DFT results

Task: estimate the r2SCAN meta-GGA result for GaAl₁₄Si in Amm2, #38.
Answer: stiffness coefficient c11 142 GPa, stiffness coefficient c12 58.1 GPa, stiffness coefficient c13 63.0 GPa, stiffness coefficient c22 139 GPa, stiffness coefficient c23 69.9 GPa and stiffness coefficient c33 137 GPa

Q: What does r2SCAN meta-GGA give for SrLaRhO₄ in I4mm, #107?
A: The stiffness coefficient c11 is 327 GPa, the stiffness coefficient c12 is 45.4 GPa, the stiffness coefficient c13 is 92.6 GPa, the stiffness coefficient c33 is 301 GPa, the stiffness coefficient c44 is 55.8 GPa and the stiffness coefficient c66 is 32.9 GPa.